Simulation summary

Q: What does B3LYP-D4/C-PCM give for the first transition state in the aqueous cleavage of the Si-O bond of Si(OH)3-OAs(OH)2 (a cluster model of arsenic-doped oxide) by H2PO4⁻ (3 further explicit waters, etchant at 1 mol/L, associative path; at this point: Si-O forms)?
A: The distance between the central Si and the leaving O is 1.669 angstrom, the absolute value of the imaginary frequency is 90 cm-1, the Si···O distance for the bond being formed is 2.088 angstrom and the bond angle between the attacking and departing groups is 84 deg.

Task: estimate the RPBE-D3//r2SCAN+rVV10 result for SiH3(NMe2) adsorbed on fluorinated bixbyite In2O3(111), with 10.1 F per nm² (coverage 0.56 per nm², intact) (remark: not checked against measurements; one of several forms of this termination).
Answer: energy of adsorption, negative when adsorption is favorable -0.98 eV

Task: estimate the ωB97M-V//ωB97X-D3(BJ) result for gaseous CoH(iPr-amd)⁺ (cation of: (N,N'-diisopropylacetamidinato)hydridocobalt) (remark: a ground state's spin is unsure).
Answer: spin multiplicity of the ground state 5

Q: What does r2SCAN+rVV10 give for the reaction O-SiH2(NEt2)* + H2O → O-SiH(NEt2)(OH)* + H2 (co-reactant's ligand exchange; following O-H* + SiH2(NEt2)2 → O-SiH2(NEt2)* + HNEt2; the grafted Si is bonded to one O of the surface) on α-cristobalite SiO2(101) with 4.9 single silanols per nm² (1.63 nm² cell)?
A: The energy of the slab's highest occupied state with respect to vacuum prior to reaction is -6.24 eV, the energy of the slab's lowest unoccupied state relative to the vacuum level before reaction is -1.05 eV and the transition-state shift in the cell's outward dipole with respect to the surface before the reaction step is -0.10 e Å.

Task: estimate the transition-state theory on r2SCAN+rVV10 result for the reaction H* + H* → H2(g) (recombinative desorption) at two top atoms that face each other across a trough (Al-H and As-H) on otherwise clean AlAs(110) (1.36 nm² cell) (remark: this method missed its lab check on barriers).
Answer: barrier-crossing rate constant at 400 °C expressed as log10(k/s⁻¹) 9.1, barrier-crossing rate constant at 550 °C expressed as log10(k/s⁻¹) 9.8 and barrier-crossing rate constant at 700 °C expressed as log10(k/s⁻¹) 10.3

Q: What does HSE give for In replacing Hf near the interface of an amorphous HfO₂ layer on amorphous InGaZn₄O₇ (d = 0.6 Å from interface 2 into a-HfO₂, local coordination 7 × O) (remark: one site in one model)?
A: The integrated spin density in charge state 0 is 1 μ_B, the distance from the In atom to its nearest bonded neighbor, O, in the 0 charge state is 2.091 angstrom, the net atomic charge on the In atom from IAO population analysis, charge state 0 is 1.11 e and the largest atomic Hirshfeld spin population, on O, charge state 0 is 0.50 μ_B.

Task: estimate the r2SCAN+rVV10 with HSE06 band edges result for substitutional Br on the Sb site in Al₄Sb₃As (P4̄3m, cubic) (chemically ordered alloy) (remark: spin-orbit coupling matters here, and is left out).
Answer: transition level ε(+2/0) measured from the VBM 0.91 eV and transition level ε(+2/0) measured down from the CBM 0.52 eV

Q: What does HISS give for a Ga dangling bond (backed by two As and one O) with Ge in place of the Ga near the interface of Al2O3 on Ga-terminated GaAs(001) (interface 1 (cation-terminated upper (001) face of GaAs under Al₂O₃), 0.7 Å into GaAs) (remark: one site in one model; a hybrid's energy for a metal is a doubtful reference; not checked against measurements)?
A: The passivation reaction energy (negative if exothermic) exchanging atoms with Ge and α-Ga (Fermi level at mid-gap of GaAs) is 0.84 eV.

Q: What does PBE0-D3(BJ) on r2SCAN+rVV10 geometries give for the reaction Si-O + NH3 → Si-NH2 + H-O of one molecule with one Si-O bond in a-SiO_x with x = 1.5 (simulation cell: Si₄₄O₆₆) (for a representative 1.62 Å Si–O bond, attacked Si coordinated by 3 O and 1 Si, leaving O by 2 Si, Si–O–Si angle 150°) (remark: the glass is a bond-switching model)?
A: The theoretical Eg(Γ) before the molecule arrives is 4.65 eV, the theoretical Eg (supercell, Γ, pre-reaction complex) is 4.67 eV, the theoretical gamma-point energy gap of the simulation cell at the TS geometry is 4.70 eV and the theoretical product-state energy gap of the cell at the Gamma point is 4.70 eV.

Q: What does r2SCAN on HSE06 geometries give for substitutional Tc on the Sn site in tetragonal rutile tin(IV) oxide (charge 0, spin 3/2, about D2h symmetry, nucleus: O with 3 Sn at 2.06 Å, 4.26 Å from the atom with the most spin, mean of 8 alike) (remark: in a test radical the isotropic part was over 25% off the all-electron value)?
A: The isotropic hyperfine parameter a for ¹⁷O is -0.72 MHz and the ¹⁷O dipolar hyperfine coupling T (A∥ = a_iso + 2T) is -0.22 MHz.

Q: What does r2SCAN with HSE06 band edges give for interstitial Zn in hexagonal La2O3 (P-3m1) (remark: r2SCAN misplaces the host's 4f levels; a lower state may be missing; the host's gap may be too narrow)?
A: The transition level ε(0/-1) measured from the VBM is 4.60 eV, the transition level ε(0/-1) measured down from the CBM is 0.68 eV, the transition level ε(-1/-3) measured from the VBM is 4.71 eV and the transition level ε(-1/-3) measured down from the CBM is 0.58 eV.

Q: What does r2SCAN+rVV10 give for the etch step *NH + HCl(g) → Cl (on 2 Mo) + *NH-H (HCl splitting its H-Cl bond; once the site has reacted with 1 HCl) on clean (001)-oriented β-Mo₂N slab (1.44 nm² slab cell) (remark: r2SCAN+rVV10's magnetism here may be an artefact; the saddle covers only a later part of the step; the surface is metastable, as it has a lower form)?
A: The vibrational zero-point correction to ΔE‡, relative to the first structure on the path is 0.01 eV and the change in zero-point energy from the separated reactants to the transition state is -0.01 eV.